[DFT-PBEsol] wurtzite AlN with Mg on 8.33% of the cation sites and Ti on 8.33% of the cation sites, (0001) film at +3% biaxial strain, one quasi-random Al40Mg4Ti4N48 cell, uniform polarization reversal through the layered hexagonal structure (remark: the same calculation in r2SCAN+rVV10 missed its lab check; real films switch at far lower fields): forward intrinsic coercive field (maximum-slope estimate from the switching path) = 12.5 MV/cm, theoretical intrinsic coercivity from the steepest slope of the polarization-reversal path, backward = 11.6 MV/cm
[r2SCAN+rVV10] (Ca, Zr)-codoped w-AlN with Ca on 8.33% and Zr on 8.33% of cation sites, uniform switching path through layered-hexagonal, (0001) film, ε_biax = +3%, one quasirandom Al40Ca4Zr4N48 cell (remark: this method missed its lab check; real films switch at far lower fields): forward intrinsic coercive field (maximum-slope estimate from the switching path) = 19.1 MV/cm, theoretical intrinsic coercivity from the steepest slope of the polarization-reversal path, backward = 18.8 MV/cm
[r2SCAN+rVV10] polar orthorhombic (Pca21) ZrO2 with Nd on 6.25% of the cation sites and compensating vacancies on 1.56% of the O sites, (111) film at -2% biaxial strain, one quasi-random Zr30Nd2O63 cell, uniform polarization reversal with oxygen crossing the cation planes, through Pbcm (remark: this method missed its lab check; real films switch at far lower fields): forward intrinsic coercive field (maximum-slope estimate from the switching path) = 12.8 MV/cm, theoretical intrinsic coercivity from the steepest slope of the polarization-reversal path, backward = 12.5 MV/cm